HSE gives a neutral Cu<sub>Bi</sub> center in BaCuBiTe<sub>3</sub> (P-1, #2) (36-atom simulation cell) a calculated largest gap near E<sub>F</sub> of 1.304 eV and a calculated occupied-unoccupied gap of 0.000 eV.